Simulation summary

Task: estimate the PBE result for substitutional vanadium on the Zr site in zirconium nitride [I4/mmm] (1-in-16 doping, with +3% equibiaxial strain parallel to (001)).
Answer: lattice parameter along the a axis 3.348 angstrom, unit-cell edge length c 4.514 angstrom, mean distance between the dopant and its 6 nearest neighbours 2.302 angstrom and ΔV/V (per-atom volumes) -0.604 %

Measurements on MnHg (Pm-3m) find a = 3.318 Å (α, CsCl type).
Q: What does PBE give for CsCl-type MnHg [Pm-3m]?
A: The lattice parameter along the a axis is 3.302 angstrom.

Q: What does PBEsol give for substitutional B on the C site (next to 2 Hf and 4 Ti) in ordered Hf0.5Ti0.5C [P4/mmm] (substituted fraction x = 1/16)?
A: The lattice parameter along the a axis is 3.169 angstrom, the unit-cell edge length c is 4.472 angstrom, the mean distance between the dopant and its 6 nearest neighbours is 2.283 angstrom and the ΔV/V (per-atom volumes) is 0.639 %.

Q: What does rev-vdW-DF2 give for substitutional In on the Cd site in β-H2CdO2 (+1% biaxial strain in the (0001) plane (indexed on the ordered cell), 1 in 6)?
A: The lattice parameter along the a axis is 3.578 angstrom, the unit-cell edge length c is 4.634 angstrom, the mean distance between the dopant and its 6 nearest neighbours is 2.235 angstrom and the ΔV/V (per-atom volumes) is 1.284 %.

Experimentally, GeSb2Te4 (stable, layered, R-3m) has a density of 6.467 g/cm³ (calculated from lattice parameters).
Q: What does rev-vdW-DF2 give for GST124 [R3m]?
A: The lattice parameter along the a axis is 4.288 angstrom, the unit-cell edge length c is 41.13 angstrom, the density is 6.288 g cm⁻³, the average nearest-neighbor distance is 2.994 angstrom and the mean spacing of neighbouring layers is 13.71 angstrom.

Q: What does PBE give for substitutional N on the O site in spinel zinc gallate [Fd-3m] (6.25% N substitution)?
A: The lattice parameter along the a axis is 8.475 angstrom, the mean distance between the dopant and its 4 nearest neighbours is 2.007 angstrom and the ΔV/V (per-atom volumes) is 0.391 %.

Task: estimate the PBE result for Mn substituting for Mo (site 1 of 3) in Ti3Mo3Al2C4 [P3m1] (11.1% Mn).
Answer: lattice parameter along the a axis 3.049 angstrom, unit-cell edge length c 18.59 angstrom, mean distance between the dopant and its 3 nearest neighbours 2.043 angstrom and ΔV/V (per-atom volumes) -0.502 %

When Mn2P (P-62m) is measured, a = 6.08, c = 3.45 Å (Fe2P type).
Q: What does PBE give for dimanganese phosphide [P-62m]?
A: The lattice parameter along the a axis is 6.071 angstrom and the unit-cell edge length c is 3.259 angstrom.

Q: What does r2SCAN give for N substituting for C (next to 1 Si) in PbSi2C3 [P63mc] (1 in 18)?
A: The lattice parameter along the a axis is 3.263 angstrom, the unit-cell edge length c is 16.59 angstrom, the mean dopant–nearest-neighbour distance is 1.717 angstrom and the ΔV/V (per-atom volumes) is -0.062 %.

Task: estimate the PBEsol result for ordered CaTe0.5Se0.5 [P4/mmm].
Answer: lattice parameter along the a axis 4.322 angstrom and unit-cell edge length c 24.32 angstrom

Q: What does LDA give for a (100) film of germanium telluride (slab thickness of about 12 Å)?
A: The lattice parameter along the a axis is 4.131 angstrom, the lattice parameter b is 4.135 angstrom, the average nearest-neighbor distance is 2.735 angstrom and the thickness between the outermost atoms is 8.879 angstrom.

Q: What does PBEsol give for substitutional B on the C site (site 2 of 2) in Si3CGe2 [Cm] (8.33% B substitution)?
A: The lattice parameter along the a axis is 12.16 angstrom, the lattice parameter b is 3.592 angstrom, the unit-cell edge length c is 10.37 angstrom, the mean distance between the dopant and its 4 nearest neighbours is 2.068 angstrom and the ΔV/V (per-atom volumes) is 0.352 %.

Task: estimate the PBEsol result for NbSiC2 [P63mc].
Answer: lattice parameter along the a axis 3.183 angstrom, unit-cell edge length c 11.06 angstrom, density 4.964 g cm⁻³, average nearest-neighbor distance 1.953 angstrom and separation of the closest pair of atoms 1.917 angstrom

Task: estimate the PBEsol result for Cs substituting for K in KBi2 [Fd-3m] (1 in 8).
Answer: lattice parameter along the a axis 9.419 angstrom, mean distance between the dopant and its 16 nearest neighbours 3.969 angstrom and ΔV/V (per-atom volumes) 0.857 %

Q: What does PBE give for substitutional In on the Si site (next to 3 Ge and 1 Si) in ordered Ge0.25Si0.75 [R3m] (+1.5% equibiaxial strain in (0001) ∥ cubic {111}, replacing 1 in every 21)?
A: The lattice parameter along the a axis is 3.978 angstrom, the unit-cell edge length c is 19.34 angstrom, the mean distance between the dopant and its 4 nearest neighbours is 2.591 angstrom and the ΔV/V (per-atom volumes) is 1.327 %.

Task: estimate the r2SCAN result for Ba2SrTi3O9 [Pm].
Answer: lattice parameter along the a axis 5.663 angstrom, lattice parameter b 3.956 angstrom and unit-cell edge length c 8.921 angstrom